DFT results

Crystal & System & Method & Remark & Result \\
\hline
bulk monoclinic (P21/c) Hf0.5Zr0.5O2 & ordered alloy, clamped to the polar phase's lattice in its (001) plane, twofold axis a along the polar phase's long axis & r²SCAN+rVV10 & not checked against measurements & energy relative to the polar phase at that lattice -34 meV per formula unit \\
trisilylamine adsorbed on Si(100)-(2×1), with one H on each dimer atom & 0.85 intact molecules per nm² & r²SCAN+rVV10 & - & shortest nonbonded distance from adsorbate Si to surface H 2.85 Å \\